| crystal | functional | energy difference ΔE with respect to the starting configuration [eV] |
|---|---|---|
| Si: the Si(001) surface with 1 P and 2 H added, and 2 Si removed, structure 929182 | PBEsol | -0.16 |
| HfO2: polar orthorhombic HfO2 with 2 H added, in charge state +2, structure 03d11a | PBEsol | -0.51 |